Calculated properties

Q: What does HSE06 on r²SCAN geometries give for an In atom (bonded to 6 O; 3.42 Å from the defect) at interstitial H (charge -1; as H on metal; nearest metals Zn at 1.7 Å, Zn at 1.8 Å, In at 2.6 Å, In at 2.9 Å and Ga at 3.0 Å) in a-InGaZnO (In:Ga:Zn = 5:1:6) (remark: such values missed their lab check, which had only other elements; a learned potential made the glass; usually not the lowest form at this charge)?
A: The C_Q(¹¹⁵In) is 306 MHz.